DFT results

Compound	Space group	Case	Method	Remark	Formation energy [eV]
TiSn2S6	P-3m1	neutral Ti vacancy, 36-atom cell, from the pure elements	vdW-DF-cx	doubtful: it includes the strain energy of another functional's geometry	6.40
Hf2ZrCN2	No. 139	neutral vacancy on the Zr sublattice, 30-atom cell, μi = μi(pure element)	PBEsol	doubtful: it includes the strain energy of another functional's geometry	6.13
Ge4S2TeSe	No. 6	neutral Ge-on-Se antisite defect, 32-atom cell, μi = μi(pure element)	r2SCAN	doubtful: it includes the strain energy of another functional's geometry	2.37
Hf3TaSi8	No. 21	neutral Ta-on-Hf antisite defect (next to 4 Hf and 10 Si), 24-atom cell, μi = μi(pure element)	MACE-MPA-0 (machine-learned potential)	-	0.12